Simulation summary

With HSE06, we obtain for monoclinic LaS₂ a calculated band gap of 1.26 eV.
Calculations on Ca2 Ge1 Sn1 Te4 (space group No. 36) with r²SCAN yield a calculated band gap of 0.86 eV.
With HSE06, we obtain for Bi1 K2 P1 Zn2 (space group No. 25) a calculated band gap of 0.23 eV.
Calculations on Au2 La1 Na1 Sb2 (space group No. 164) with r²SCAN+rVV10 yield a calculated band gap of 0.00 eV.
Calculations on Al1 Br3 Th3 (space group No. 221) with GGA-PBEsol yield a calculated band gap of 0.00 eV.
With HSE06, we obtain for Ba3GeTe (space group Pnma) a calculated band gap of 0.00 eV.
Calculations on LuMgCuAs2 (space group P3m1) with HSE06 yield a calculated band gap of 0.94 eV.
With r²SCAN, we obtain for ScMgCd2 (space group Fm-3m) a calculated band gap of 0.00 eV.
Calculations on Au1 Mg1 N1 (space group No. 216) with r²SCAN yield a calculated band gap of 0.00 eV.
Calculations on CsCl-type TmMg with r²SCAN (remark: 4f levels left out) yield a calculated band gap of 0.00 eV.
Calculations on Cl3 In1 (space group No. 194) with HSE06+D3 yield a calculated band gap of 4.34 eV.
Calculations on Bi2 Rb1 S4 Tl1 (space group No. 10) with G0W0 with spin-orbit coupling yield a calculated band gap of 1.00 eV.